Formula  Symmetry  System  Method  Remark  Result
ZrGe  Pnma  -  HISS+SOC  -  D(E) averaged from about 0.2 eV below to about 0.2 eV above E_F 0.162 states/eV per atom
Ag₂Cu  P3̄m1, no. 164  nickel substitutional on silver (Ni(Ag)) (site 2 of 3), 1 in every 24 substituted  r2SCAN meta-GGA  -  cell parameter a 2.812 Å; unit-cell edge length c 20.07 Å; mean dopant–neighbour distance over the 12 closest atoms 2.821 Å; ΔV_atom/V_atom -1.333 %
Zn₇S₅SeTe  R3m, no. 160  neutral vacancy on the zinc sublattice (V(Zn)) (site 6 of 7), 42-atom simulation cell  HSE06 hybrid DFT  doubtful: the k-mesh, or the interpolation on it, may be too coarse  theoretical widest DOS gap near the Fermi level E_F 1.589 eV; total spin moment per cell 0.500 μ_B; largest local spin magnetic moment μ_spin 0.078 μ_B
Ta₃Mo₂  I4/mmm, no. 139  lead substitutional on molybdenum (Pb(Mo)), 1 in every 10 substituted  DFT-LDA  -  D(E) averaged from about 0.4 eV below to about 0.4 eV above E_F 0.714 states/eV per atom
Cu6GaO8  I4/mmm  Co substituting for Cu, 1 in 12  r2SCAN meta-GGA  doubtful: the cells may be in different spin or electronic states, so their differences needn't come from the stated change  substitution energy -1.49 eV
CdHg5S6  P1  Bi substituting for Cd, 1 in 4  HSE06+D3(BJ)  -  theoretical widest DOS gap near the Fermi level E_F 1.916 eV; theoretical E_LUMO − E_HOMO 0.000 eV
Zr₆AlGa₂N₃  C2/m, no. 12  -  r2SCAN meta-GGA  -  K_0 149 GPa
CaScCuS₂Te  Cmcm, no. 63  bromine substitutional on tellurium (Br(Te)), 1 in every 6 substituted  GGA-PBEsol  -  theoretical widest DOS gap near the Fermi level E_F 0.275 eV; theoretical E_LUMO − E_HOMO 0.000 eV